hydrogenated amorphous silicon carbide (a-SiC:H, 42 at.% H, Si₄₀C₄₄H₆₀ cell), reaction Si-Si + HCl → Si-Cl + H-Si of one molecule with one Si-Si bond, at one 2.49 Å bond picked for a low product, with the attacked Si bonded to 1 H, 2 C and 1 Si, and the leaving Si to 3 C and 1 Si at angles of 98°, 107° and 135° to the bond / transition-state theory on r2SCAN+rVV10 (remark: not checked against measurements; the glass is a bond-switching model; may be several orders of magnitude too high; the highest of 3 saddles; no tunnelling or back reaction) / log10 of the rate constant in s⁻¹ (once the molecule is beside the bond, 25 °C): -17.8 / log10 of the rate per bond in s⁻¹ (in equilibrium with the gas at 1 bar, 25 °C): -31.0
the gas-phase reaction Si(CH3)3(N(CH3)2) → SiH(CH3)3 + CH3NCH2 / transition-state theory on r2SCAN-D4//PBE0-D3(BJ) with Lindemann falloff (remark: the same calculation in ωB97M-V missed its lab check on main-group rates) / log10 of the rate constant in s⁻¹ (300 °C, in 100 Pa of N2): -16.6
outward migration of B at the Si-terminated (111) face of C54-phase TiSi₂, axes a < b < c, 1.5 B atoms/nm², from its most stable site 2.15 to 4.3 Å deep to that up to 2.15 Å deep / r2SCAN+rVV10 + harmonic transition-state theory on rescaled rev-vdW-DF2 geometries and vibrations (remark: not checked against measurements; the clean surface is partly reconstructed) / log10 of the rate constant in s⁻¹ (200 °C): 1.2 / log10 of the rate constant in s⁻¹ (300 °C): 3.3 / log10 of the rate constant in s⁻¹ (400 °C): 4.8
inward diffusion of B at the Cu(111) surface, 2.0 B atoms/nm², from its most stable site up to 2.15 Å deep to that 2.15 to 4.3 Å deep / r2SCAN+rVV10 + harmonic transition-state theory on rescaled rev-vdW-DF2 geometries and vibrations (remark: not checked against measurements) / log10 of the rate constant in s⁻¹ (200 °C): -1.9 / log10 of the rate constant in s⁻¹ (300 °C): 0.7 / log10 of the rate constant in s⁻¹ (400 °C): 2.6
gas-phase reaction CH3CHNH → CH3CN + H2 / transition-state theory on ωB97M(2)//PBE0-D3(BJ) with Lindemann falloff (remark: the same calculation in ωB97M-V missed its lab check on main-group rates) / log10 of the rate constant in s⁻¹ (300 °C, in 100 Pa of N2): -22.2
amorphous ZrO2, reaction Zr-O + H2 → Zr-H + H-O of one molecule with one Zr-O bond, at one 2.01 Å bond picked for a low transition state, with the attacked Zr bonded to 7 O, and the leaving O to 2 Zr at an angle of 150° to the bond / transition-state theory on r2SCAN+rVV10 (remark: not checked against measurements; a learned potential made the glass; other bonds change too; may be several orders of magnitude too high; the search is unsure in glasses with a metal; the attacked bond doesn't fully break; no tunnelling or back reaction) / log10 of the rate constant in s⁻¹ (once the molecule is beside the bond, 25 °C): 2.5 / log10 of the rate per bond in s⁻¹ (in equilibrium with the gas at 1 bar, 25 °C): -9.1
inward diffusion of N at the Ru(0001) surface, the most weakly bound atom of an adsorbed layer of 10.5 N atoms/nm² (6 per cell), with the others left on the surface, from its most stable site up to 2.15 Å deep to that 2.15 to 4.3 Å deep / BEEF-vdW + harmonic transition-state theory on rescaled rev-vdW-DF2 geometries and vibrations (remark: not checked against measurements) / log10 of the rate constant in s⁻¹ (200 °C): -3.6 / log10 of the rate constant in s⁻¹ (300 °C): -0.6 / log10 of the rate constant in s⁻¹ (400 °C): 1.4
inward transport of atomic oxygen at the CoSi₂ (111) facet terminated by silicon, O coverage 2.0 atoms/nm², from the most stable surface site to the most stable subsurface site up to 2.58 Å deep / BEEF-vdW + harmonic transition-state theory on rescaled rev-vdW-DF2 geometries and vibrations (remark: not checked against measurements; the thin clean slab is slightly more stable with its upper planes slid) / log10 of the rate constant in s⁻¹ (200 °C): -9.9 / log10 of the rate constant in s⁻¹ (300 °C): -6.0 / log10 of the rate constant in s⁻¹ (400 °C): -3.2
gas-phase reaction Al(CH2CHCH2)I2 → AlHI2 + CH2CCH2 / transition-state theory on CCSD(T)//PBE0-D3(BJ) with Lindemann falloff (remark: the same calculation in ωB97M-V missed its lab check on main-group rates) / log10 of the rate constant in s⁻¹ (300 °C, in 100 Pa of N2): -4.5
gas-phase reaction Si(CH3)3(OC(CH3)(CHC(CH3)(O))) → Hacac + Si(CH2)(CH3)2, Hacac: acetylacetone (enol) / transition-state theory on PBE0-D3(BJ) with Lindemann falloff (remark: the same calculation in ωB97M-V missed its lab check on main-group rates) / log10 of the rate constant in s⁻¹ (300 °C, in 100 Pa of N2): -13.3
the gas-phase reaction Nb(CH3O)5 → Nb(CH3O)3(HCHO) + CH3OH / transition-state theory on PBE0-D3(BJ) with Lindemann falloff (remark: the same calculation in ωB97M-V missed its lab check on main-group rates) / log10 of the rate constant in s⁻¹ (300 °C, in 100 Pa of N2): -3.0
inward transport of atomic sulfur at the RuAl (100) facet terminated by aluminum, S coverage 1.4 atoms/nm², from the most stable surface site to the most stable subsurface site up to 2.15 Å deep / RPBE + harmonic transition-state theory on rescaled rev-vdW-DF2 geometries and vibrations (remark: not checked against measurements; the saddle leads to a state with a displaced host atom) / log10 of the rate constant in s⁻¹ (200 °C): -39.6 / log10 of the rate constant in s⁻¹ (300 °C): -30.7 / log10 of the rate constant in s⁻¹ (400 °C): -24.4
outward migration of oxygen at Rh(111), 5.3 O/nm² adlayer (3 per cell), initial state: weakest-bound atom at its most stable site up to 2.15 Å deep, final state: at its most stable surface site, others adsorbed throughout / RPBE + harmonic transition-state theory on rescaled rev-vdW-DF2 geometries and vibrations (remark: not checked against measurements) / log10 of the rate constant in s⁻¹ (200 °C): 12.7 / log10 of the rate constant in s⁻¹ (300 °C): 12.8 / log10 of the rate constant in s⁻¹ (400 °C): 12.8
near-surface outward diffusion of atomic C in the Si-terminated PtSi(011) slab, axes b < a < c, 1.3 C atoms/nm², from its most stable site 2.37 to 4.73 Å deep to that up to 2.37 Å deep / RPBE + harmonic transition-state theory on rescaled rev-vdW-DF2 geometries and vibrations (remark: not checked against measurements) / log10 of the rate constant in s⁻¹ (200 °C): 6.6 / log10 of the rate constant in s⁻¹ (300 °C): 7.8 / log10 of the rate constant in s⁻¹ (400 °C): 8.6
gas-phase reaction SiCl3OCH(CH2N(CH3)2)(CH3) → CH3N(CH3)CH2C(CH3)O + SiHCl3 / transition-state theory on ωB97M(2)//PBE0-D3(BJ) with Lindemann falloff (remark: the same calculation in ωB97M-V missed its lab check on main-group rates) / log10 of the rate constant in s⁻¹ (300 °C, in 100 Pa of N2): -10.6
organosilicate glass (SiCOH) with one methyl group to each Si (modelled as Si22C22O33H66), reaction Si-O + H2O → Si-OH + H-O of one molecule with one Si-O bond, at one 1.62 Å bond picked for a low transition state, with the attacked Si bonded to 3 O and 1 C, and the leaving O to 2 Si at an angle of 152° to the bond / transition-state theory on r2SCAN+rVV10 (remark: not checked against measurements; the glass is a bond-switching model; may be several orders of magnitude too high; no tunnelling or back reaction) / log10 of the rate constant in s⁻¹ (once the molecule is beside the bond, 25 °C): -7.7 / log10 of the rate per bond in s⁻¹ (in equilibrium with the gas at 1 bar, 25 °C): -11.6